rs-BaO (16-f.u. supercell, 1 Ba replaced with Ca) (fully relaxed, R3m, pseudocubic setting, a ≤ b ≤ c) was studied in r²SCAN+rVV10 (remark: not checked against measurements; includes local shifts around the defects), where its mean polar displacement Δ_Ba along a equals 0.024 angstrom, its polar displacement parallel to b averaged over barium sites equals 0.024 angstrom and its polar displacement parallel to c averaged over barium sites equals 0.024 angstrom.